DFT results

We ran PBE on hexagonal LiBr (P6₃/mmc, hexagonal) and found that its static dielectric constant is 14.2. Experiment gives LiBr (Fm-3m) a static permittivity of 13.33.
When SrAu2 (P6/mmm) is calculated with PBE+D3(BJ), the enthalpy of formation is -0.65 eV/atom.
We ran PBE on nitratine (NaNO₃) (R3̄c, rhombohedral) (-3% biaxial strain in the (0001) plane, other dimensions held) and found that its avg. NN distance rNN is 1.487 angstrom, its smallest first-neighbour distance of nitrogen is 1.265 angstrom and its distance from N to its farthest first-shell neighbor is 1.265 angstrom.
When orthorhombic perovskite BaTiO₃ is calculated with GW (G₀W₀@LDA), the calculated min. direct gap is 4.175 eV. Experimentally, BaTiO3 (tetragonal, P4mm) has a smallest direct gap of 3.13 eV (single crystal, 298 K, from k^2 extrapolation, optical absorption edge).
When hexagonal Cs₆AuCuO₂ (P6̄m2, hexagonal) is calculated with PBEsol (remark: doubtful), the cell parameter along the c axis is 6.963 angstrom.
We ran GW (G₀W₀@PBE) on rutile HfO₂ (P4₂/mnm, tetragonal) and found that its calculated min. direct gap is 5.809 eV. When HfO2 (phase not stated) is measured, the smallest direct gap is 5.9 eV.
We ran MACE-MPA-0 (machine-learned potential) on monoclinic NaLiMn₂S₄ (Pm, monoclinic) (remark: without LO-TO splitting) and found that its highest optical phonon frequency at Γ is 437 1/cm.
When monoclinic Li₂MnO₃ is calculated with HSE06, the net spin moment is 0.00 μ_B/atom.